DFT results

We ran r2SCAN on the Pb_Si defect in α-quartz SiO2 (global-minimum configuration found for each charge state) (remark: a doubtful state; not checked against measurements) and found that its Ω_rel for q = -2 with EF at the valence-band maximum is 28.4 Å^3, its V_rel (q = -2, EF = CBM) is -1.5 Å^3, its change in formation energy per unit tensile biaxial strain in the (001) plane for charge state -2 with the Fermi level at the valence band maximum is -162 meV/%, its minimum ∂E_form/∂ε over orientations, uniaxial tension along [100] with lateral relaxation, charge state -2, Fermi level at Ev is -110 meV/% and its max ∂E_form/∂ε for [100] uniaxial stress, tension positive, maximum taken over orientations, charge state q = -2, εF = VBM is -11 meV/%. When a substitutional nitrogen impurity (N_O) in amorphous InGaZnO4 prepared by melt quenching at 3 K/ps (O site, original bond lengths 1.85 Å (Ga) and 2.03, 2.07, 2.09 Å (Zn), Fermi energy at the CBM, relative to ½N2 and ½O2) is calculated with HSE06 (remark: a learned potential made the glass; not checked against measurements, and a related check on crystals missed; a single hole may be bound too weakly; one site in one model; includes a lasting rearrangement of the glass), the E_form, charge state 0 is 4.69 eV.